r²SCAN predicts that Te at the coincidence interface of Cu(111) with β-Si3N4(0001) (one solute atom per 0.50 nm², matched at 9:1 surface cells, rotated by 0°, Si3N4 strained by -0.3% and -0.3%) (remark: not checked against measurements; an idealized interface, with no sites tried inside the Si3N4; the conductor would break within itself first; the fracture surfaces are metastable; holds only for this coverage, as the guest rebuilds the face; includes a transfer of charge that parted faces wouldn't have) has a fracture-surface segregation energy of a solute from a substitutional site in bulk Cu to the Si3N4 fracture surface, negative if bound of -2.06 eV.